{"compound": "TiN on 1.9 nm HfO2 and 0.7 nm SiO2, cap plane with 2 Ti, oxygen plane with 3 N, contact plane with 4 Al", "method": "PBEsol", "work of separation [J/m²]": 8.02}